Simulation summary

According to r2SCAN, tetragonal Y2HfPt4Ga3 (P-4m2, no. 115) has an imaginary part of the interband dielectric function at 0.5 eV of 72, an imaginary part of the interband dielectric function at 0.75 eV of 48, an imaginary part of the interband dielectric function at 1 eV of 30, an imaginary part of the interband dielectric function at 1.25 eV of 23, an imaginary part of the interband dielectric function at 1.5 eV of 21 and an imaginary part of the interband dielectric function at 2 eV of 14. At the r2SCAN level, tetragonal BaSc4In5 (P4/mmm, no. 123) shows an imaginary part of the interband dielectric function at 0.5 eV of 39, an imaginary part of the interband dielectric function at 0.75 eV of 39, an imaginary part of the interband dielectric function at 1 eV of 41, an imaginary part of the interband dielectric function at 1.25 eV of 31, an imaginary part of the interband dielectric function at 1.5 eV of 24 and an imaginary part of the interband dielectric function at 2 eV of 18. According to r2SCAN, tetragonal SrAu6Sn2 (P4/mmm, no. 123) has an imaginary part of the interband dielectric function at 0.5 eV of 34, an imaginary part of the interband dielectric function at 0.75 eV of 43, an imaginary part of the interband dielectric function at 1 eV of 46, an imaginary part of the interband dielectric function at 1.25 eV of 30, an imaginary part of the interband dielectric function at 1.5 eV of 23 and an imaginary part of the interband dielectric function at 2 eV of 25. According to r2SCAN, Y5PdGa2 (Pbam) has an imaginary part of the interband dielectric function at 3 eV of 8.4 and an imaginary part of the interband dielectric function at 5 eV of 6.9. According to r2SCAN, MgHf2Pt3 (Imma) has an imaginary part of the interband dielectric function at 0.5 eV of 88, an imaginary part of the interband dielectric function at 0.75 eV of 59, an imaginary part of the interband dielectric function at 1 eV of 31, an imaginary part of the interband dielectric function at 1.25 eV of 20, an imaginary part of the interband dielectric function at 1.5 eV of 14 and an imaginary part of the interband dielectric function at 2 eV of 8.8. At the r2SCAN level, orthorhombic Ti (Ibam, no. 72) shows an imaginary part of the interband dielectric function at 0.5 eV of 64, an imaginary part of the interband dielectric function at 0.75 eV of 41, an imaginary part of the interband dielectric function at 1 eV of 36, an imaginary part of the interband dielectric function at 1.25 eV of 33, an imaginary part of the interband dielectric function at 1.5 eV of 37 and an imaginary part of the interband dielectric function at 2 eV of 32. At the r2SCAN level, orthorhombic Cu9Ag (Pmmm, no. 47) shows an imaginary part of the interband dielectric function at 0.5 eV of 22, an imaginary part of the interband dielectric function at 0.75 eV of 4.6, an imaginary part of the interband dielectric function at 1 eV of 1.8, an imaginary part of the interband dielectric function at 1.25 eV of 0.92, an imaginary part of the interband dielectric function at 1.5 eV of 0.64 and an imaginary part of the interband dielectric function at 2 eV of 7.3. At the r2SCAN level, hexagonal Y3NiIn2Ga3 (P-62m, no. 189) shows an imaginary part of the interband dielectric function at 3 eV of 17 and an imaginary part of the interband dielectric function at 5 eV of 7.8. At the r2SCAN level, orthorhombic La4Pt3Cu (Pmm2, no. 25) shows an imaginary part of the interband dielectric function at 3 eV of 12 and an imaginary part of the interband dielectric function at 5 eV of 8.1. At the r2SCAN level, CaGaSi (P63/mmc) shows an imaginary part of the interband dielectric function at 0.5 eV of 23, an imaginary part of the interband dielectric function at 0.75 eV of 25, an imaginary part of the interband dielectric function at 1 eV of 13, an imaginary part of the interband dielectric function at 1.25 eV of 8.0, an imaginary part of the interband dielectric function at 1.5 eV of 7.2 and an imaginary part of the interband dielectric function at 2 eV of 7.7. At the r2SCAN level, Zr3Ni7As4 (C2/m) shows an imaginary part of the interband dielectric function at 3 eV of 15 and an imaginary part of the interband dielectric function at 5 eV of 9.1. According to r2SCAN, orthorhombic Rh6Al5Si (Immm, no. 71) has an imaginary part of the interband dielectric function at 3 eV of 11 and an imaginary part of the interband dielectric function at 5 eV of 5.2. At the r2SCAN level, hexagonal YHfCu2Ga2 (P-6m2, no. 187) shows an imaginary part of the interband dielectric function at 0.5 eV of 78, an imaginary part of the interband dielectric function at 0.75 eV of 37, an imaginary part of the interband dielectric function at 1 eV of 22, an imaginary part of the interband dielectric function at 1.25 eV of 22, an imaginary part of the interband dielectric function at 1.5 eV of 22 and an imaginary part of the interband dielectric function at 2 eV of 15. According to r2SCAN, orthorhombic La2CuAu3 (Fmmm, no. 69) has an imaginary part of the interband dielectric function at 0.5 eV of 56, an imaginary part of the interband dielectric function at 0.75 eV of 47, an imaginary part of the interband dielectric function at 1 eV of 36, an imaginary part of the interband dielectric function at 1.25 eV of 31, an imaginary part of the interband dielectric function at 1.5 eV of 21 and an imaginary part of the interband dielectric function at 2 eV of 6.3. At the r2SCAN level, rhombohedral La6RuRhIn2 (R-3, no. 148) shows an imaginary part of the interband dielectric function at 3 eV of 11 and an imaginary part of the interband dielectric function at 5 eV of 7.2. At the r2SCAN level, Hf2Pt2In (P4/mbm) shows an imaginary part of the interband dielectric function at 0.5 eV of 28, an imaginary part of the interband dielectric function at 0.75 eV of 39, an imaginary part of the interband dielectric function at 1 eV of 35, an imaginary part of the interband dielectric function at 1.25 eV of 39, an imaginary part of the interband dielectric function at 1.5 eV of 25 and an imaginary part of the interband dielectric function at 2 eV of 16. According to r2SCAN+rVV10, orthorhombic ZrSeCl (Pmmn, no. 59) has an imaginary part of the interband dielectric function at 0.5 eV of 3.0, an imaginary part of the interband dielectric function at 0.75 eV of 0.95, an imaginary part of the interband dielectric function at 1 eV of 0.62, an imaginary part of the interband dielectric function at 1.25 eV of 0.66, an imaginary part of the interband dielectric function at 1.5 eV of 0.36 and an imaginary part of the interband dielectric function at 2 eV of 0.69. According to r2SCAN, tetragonal Zr2NbGe2 (P4/mbm, no. 127) has an imaginary part of the interband dielectric function at 3 eV of 15 and an imaginary part of the interband dielectric function at 5 eV of 11. According to r2SCAN, tetragonal Ca5MgZn2 (I4/mcm, no. 140) has an imaginary part of the interband dielectric function at 3 eV of 1.5 and an imaginary part of the interband dielectric function at 5 eV of 3.3. According to r2SCAN, orthorhombic LaGa2Al (Cmcm, no. 63) has an imaginary part of the interband dielectric function at 3 eV of 14 and an imaginary part of the interband dielectric function at 5 eV of 10. At the r2SCAN level, BaSi3 (P63/mmc) shows an imaginary part of the interband dielectric function at 0.5 eV of 13, an imaginary part of the interband dielectric function at 0.75 eV of 8.6, an imaginary part of the interband dielectric function at 1 eV of 7.7, an imaginary part of the interband dielectric function at 1.25 eV of 7.3, an imaginary part of the interband dielectric function at 1.5 eV of 6.2 and an imaginary part of the interband dielectric function at 2 eV of 8.8. According to r2SCAN, YHfZr2P4 (P2/m) has an imaginary part of the interband dielectric function at 0.5 eV of 45, an imaginary part of the interband dielectric function at 0.75 eV of 17, an imaginary part of the interband dielectric function at 1 eV of 9.5, an imaginary part of the interband dielectric function at 1.25 eV of 7.1, an imaginary part of the interband dielectric function at 1.5 eV of 7.0 and an imaginary part of the interband dielectric function at 2 eV of 7.8. According to r2SCAN, monoclinic Au5Sb (C2/m, no. 12) has an imaginary part of the interband dielectric function at 3 eV of 9.6 and an imaginary part of the interband dielectric function at 5 eV of 5.9. At the r2SCAN level, hexagonal Zr4BiAs2P (P-6m2, no. 187) shows an imaginary part of the interband dielectric function at 3 eV of 11 and an imaginary part of the interband dielectric function at 5 eV of 9.9. According to r2SCAN, orthorhombic BaCaAu10 (Pmmm, no. 47) has an imaginary part of the interband dielectric function at 3 eV of 7.3 and an imaginary part of the interband dielectric function at 5 eV of 5.1. According to r2SCAN, hexagonal SrLa2In6 (P6/mmm, no. 191) has an imaginary part of the interband dielectric function at 0.5 eV of 47, an imaginary part of the interband dielectric function at 0.75 eV of 30, an imaginary part of the interband dielectric function at 1 eV of 24, an imaginary part of the interband dielectric function at 1.25 eV of 24, an imaginary part of the interband dielectric function at 1.5 eV of 30 and an imaginary part of the interband dielectric function at 2 eV of 17. At the r2SCAN+rVV10 level, monoclinic Y6Bi2Sb3Te (C2/m, no. 12) shows an imaginary part of the interband dielectric function at 0.5 eV of 0.85, an imaginary part of the interband dielectric function at 0.75 eV of 0.81, an imaginary part of the interband dielectric function at 1 eV of 3.0, an imaginary part of the interband dielectric function at 1.25 eV of 7.5, an imaginary part of the interband dielectric function at 1.5 eV of 8.6 and an imaginary part of the interband dielectric function at 2 eV of 11. According to r2SCAN, Ti3MoAu (Cmcm) has an imaginary part of the interband dielectric function at 0.5 eV of 90, an imaginary part of the interband dielectric function at 0.75 eV of 66, an imaginary part of the interband dielectric function at 1 eV of 49, an imaginary part of the interband dielectric function at 1.25 eV of 42, an imaginary part of the interband dielectric function at 1.5 eV of 41 and an imaginary part of the interband dielectric function at 2 eV of 33. According to r2SCAN, tetragonal HfTaSi2As2 (P4mm, no. 99) has an imaginary part of the interband dielectric function at 0.5 eV of 39, an imaginary part of the interband dielectric function at 0.75 eV of 21, an imaginary part of the interband dielectric function at 1 eV of 16, an imaginary part of the interband dielectric function at 1.25 eV of 17, an imaginary part of the interband dielectric function at 1.5 eV of 15 and an imaginary part of the interband dielectric function at 2 eV of 13. According to r2SCAN+rVV10, rhombohedral Ba2Pt2Al (R-3m, no. 166) has an imaginary part of the interband dielectric function at 0.5 eV of 39, an imaginary part of the interband dielectric function at 0.75 eV of 31, an imaginary part of the interband dielectric function at 1 eV of 23, an imaginary part of the interband dielectric function at 1.25 eV of 20, an imaginary part of the interband dielectric function at 1.5 eV of 15 and an imaginary part of the interband dielectric function at 2 eV of 9.3. At the r2SCAN level, cubic V7Au (Pm-3, no. 200) shows an imaginary part of the interband dielectric function at 3 eV of 19 and an imaginary part of the interband dielectric function at 5 eV of 7.6. At the r2SCAN level, cubic Ta3Al2 (P4132, no. 213) shows an imaginary part of the interband dielectric function at 3 eV of 20 and an imaginary part of the interband dielectric function at 5 eV of 9.2.